{"formula": "ErPd2In", "sg": "Fm-3m", "xc": "r2SCAN", "density of Er d states at the Fermi level [per eV per Er atom]": 0.58}